Calculated properties

Task: estimate the r2SCAN+rVV10 result for the Im-3m tungsten(100)/Fm-3m tantalum nitride (100) interface.
Answer: work of separation 6.41 J/m², shortest distance across 2.14 Å and contact potential 1.10 eV

Task: estimate the r2SCAN+rVV10 result for strontium stannate (001) (orthorhombic perovskite structure) covered by Pt3Sn(111) (remark: this method failed a lab check: a work of adhesion's change between two substrates).
Answer: work of separation 1.43 J/m², work of adhesion (at most twice the metal's surface energy) 1.43 J/m² and contact angle 99 degrees

Task: estimate the r2SCAN+rVV10 result for the R-3m antimony telluride (0001)/P-3m1 lanthanum oxide (01-11) interface.
Answer: work of separation 0.37 J/m², shortest distance across 3.12 Å and interface dipole 0.25 eV

Task: estimate the r2SCAN+rVV10 result for the R-3m bismuth selenide (0001)/P21 HZO(001) [ferroelectric hafnia (100)] interface.
Answer: work of separation 0.35 J/m², shortest distance across 3.02 Å and interface dipole -0.56 eV